r2SCAN meta-GGA gives the barium tantalum fluoride BaTaF7 in Pa-3, cubic a Pugh's ratio B/G of 2.02, a longitudinal acoustic velocity of 3.76 km s⁻¹, a transverse acoustic velocity of 2.05 km s⁻¹, a mean sound velocity vm of 2.29 km s⁻¹, a θ_Debye of 286 K and a κph,min of 0.77 W/(m K).

r2SCAN meta-GGA predicts that the barium tantalum oxide Ba4Ta2O9 in P63/m, hexagonal has a modulus of elasticity in shear of 34.8 GPa, an E-modulus of 91.4 GPa, a Poisson ratio of 0.32, a calculated density of 6.59 g/cc, a bulk modulus (K) of 81.0 GPa and a universal elastic anisotropy (AU) of 0.09.